First-principles data

[MS-PBEl] TaSeS (Cm) (remark: doubtful: it includes the strain energy of another functional's geometry): energy of mixing from TaS2 and TaSe2 in the R-3m structure = -1.069 meV/atom